Calculated properties

r2SCAN+rVV10 run on bare Cu(111) surface, reaction [C6H6N]* + SiH2(NEt2)2 → NEt2* + [C6H6N]SiH2(NEt2) (SiH2(NEt2)2 = bis(diethylamino)silane) at a full inhibitor layer of aniline (bound by aniline → C6H6N* + ½ H2; 5.4 per nm²), in-plane cell area 1.48 nm² (remark: a surface atom is drawn up, over an unknown barrier; an unconfirmed saddle) finished: QTAIM charge of the reacting Cu atom at the transition state = 0.67 e, QTAIM charge of the reacting Si atom at the transition state = 2.96 e